DFT results

triclinic InPb5Cs6Br18 (space group P-1), (101) surface by r²SCAN (remark: perhaps lowered by a distortion) => surface energy 0.15 J/m²
Ta2Co2GaSb (space group I-42d), (111) surface, no spin by r2SCAN+rVV10 (remark: may be polar) => surface energy 2.75 J/m²
monoclinic Bi4Rh3 (space group C2/m), (10-1) surface by r²SCAN => surface energy 0.67 J/m²
tetragonal ordered Mg0.5Zn0.5Te (space group P-4m2), (001) surface by r²SCAN => surface energy 0.37 J/m²
hexagonal ordered Sn0.5Ge0.5Te0.5S0.5 (space group P63mc), (10-11) surface by r²SCAN => surface energy 0.26 J/m²
B2 InRh, (211) surface by PBEsol => surface energy 1.45 J/m²
cubic Al2RuMg (space group Fm-3m), (111) surface by r²SCAN => surface energy 1.15 J/m²
MnMoO4 (space group Cmcm), (112) surface by r2SCAN+U => surface energy 0.45 J/m²
monoclinic Ga24Pt9La4 (space group C2/m), (130) surface by r²SCAN => surface energy 1.17 J/m²
hexagonal VS (space group P63/mmc), (021) surface by r²SCAN => surface energy 1.35 J/m²
RbKSn2O3 (space group R-3m), (0001) surface by r²SCAN (remark: may be polar) => surface energy 0.46 J/m²
rhombohedral Tc2Cr2Ti3 (space group R-3m), (01-12) surface by r²SCAN => surface energy 2.52 J/m²